orthorhombic Hf$_{4}$Nb$_{4}$AlIn [Cmmm]
functional: r²SCAN
density of states within about 0.2 eV of the Fermi level: 0.874 states/eV per atom

trigonal Nb$_{2}$TiSiC$_{4}$ [P3m1]
functional: GGA-PBEsol
density of states within about 0.2 eV of the Fermi level: 0.420 states/eV per atom

monoclinic WV$_{2}$N [C2/m]
functional: HISS
density of states within about 0.2 eV of the Fermi level: 0.452 states/eV per atom
mean Fermi velocity: 5.688 10⁵ m/s

GaAlO2 [R-3m]
functional: r²SCAN
density of states within about 0.2 eV of the Fermi level: 0.008 states/eV per atom

cubic ordered W$_{0.75}$Mo$_{0.25}$ [Pm-3n]
functional: GGA-PBEsol
remark: doubtful
density of states within about 0.2 eV of the Fermi level: 0.432 states/eV per atom

orthorhombic Sn$_{2}$Pb$_{3}$Si$_{3}$ [Cmm2]
functional: PBEsol+D3(BJ)
density of states within about 0.2 eV of the Fermi level: 0.171 states/eV per atom

orthorhombic RuP [Cmcm]
functional: GGA-PBEsol
density of states within about 0.2 eV of the Fermi level: 0.488 states/eV per atom
mean Fermi velocity: 5.495 10⁵ m/s
Drude plasma energy (mean over directions): 5.433 eV
resistivity times mean free path, ρλ (mean over directions): 10.50 10⁻¹⁶ Ω m²

Y2AgCu3 [P4mm]
functional: mBEEF
density of states within about 0.2 eV of the Fermi level: 0.383 states/eV per atom

tetragonal La$_{2}$Rh$_{4}$NiPdB$_{2}$ [I4/mmm], -3% uniaxial strain along [001]
functional: optB86b-vdW
density of states within about 0.2 eV of the Fermi level: 0.147 states/eV per atom

tetragonal TaRuNiAl [P4mm]
functional: r²SCAN
density of states within about 0.2 eV of the Fermi level: 0.781 states/eV per atom
mean Fermi velocity: 3.608 10⁵ m/s

tetragonal Zn$_{3}$Sc$_{2}$Os [P4/mmm]
functional: GGA-PBEsol
remark: doubtful
density of states within about 0.2 eV of the Fermi level: 0.364 states/eV per atom

Ta3MoGeP3 [Amm2]
functional: HSE06
density of states within about 0.2 eV of the Fermi level: 0.191 states/eV per atom

YZrInAl [P4mm]
functional: HSE06
density of states within about 0.2 eV of the Fermi level: 0.630 states/eV per atom
mean Fermi velocity: 3.784 10⁵ m/s

rhombohedral Ta$_{2}$MoN$_{3}$ [R32]
functional: HSE06
density of states within about 0.2 eV of the Fermi level: 0.313 states/eV per atom

tetragonal HfRu$_{2}$P$_{2}$ [I4/mmm]
functional: HSE06
density of states within about 0.2 eV of the Fermi level: 0.261 states/eV per atom
shear modulus (Hill average): 114.0 GPa
Young's modulus (Hill average): 296.1 GPa
elastic constant C11: 410.3 GPa
elastic constant C12: 148.1 GPa
elastic constant C13: 163.5 GPa

TaNbTiN3 [Amm2], on the lattice of TaNbVN3
functional: vdW-DF3-opt1
density of states within about 0.2 eV of the Fermi level: 0.466 states/eV per atom

tetragonal NbRh [P4/mmm], +0.8% biaxial strain in the (100) plane
functional: BEEF-vdW
density of states within about 0.2 eV of the Fermi level: 0.883 states/eV per atom
mean Fermi velocity: 5.766 10⁵ m/s
energy relative to the unstrained cell: 2.134 meV/atom
mean in-plane stress, positive in tension: 3.097 GPa

hexagonal MoNiAs [P-62m]
functional: TASK
remark: doubtful: the average over energy may be far from the value at the Fermi level itself, and can even change the other way
density of states within about 0.2 eV of the Fermi level: 0.753 states/eV per atom

orthorhombic NbAu [Pmma], on the lattice of NbPt
functional: MS-B86bl
density of states within about 0.2 eV of the Fermi level: 0.672 states/eV per atom

TaWGeSi3 [P4mm], +0.8% biaxial strain in the (100) plane
functional: AM05
density of states within about 0.2 eV of the Fermi level: 0.236 states/eV per atom

Rh4Ni [I4/m], at 5 GPa
functional: HSE03
density of states within about 0.2 eV of the Fermi level: 1.083 states/eV per atom

tetragonal CoFePt$_{2}$ [I-4m2]
functional: PBEsol+SOC
remark: not the ground state
density of states within about 0.2 eV of the Fermi level: 1.476 states/eV per atom
largest spin moment on one atom: 2.916 μB
largest orbital moment on one atom, in size: 0.062 μB

Hf4Co [I4/m], at 6 GPa
functional: LDA
density of states within about 0.2 eV of the Fermi level: 1.069 states/eV per atom

hexagonal V$_{2}$CIn [P6$_{3}$/mmc]
functional: HSE06
density of states within about 0.2 eV of the Fermi level: 0.439 states/eV per atom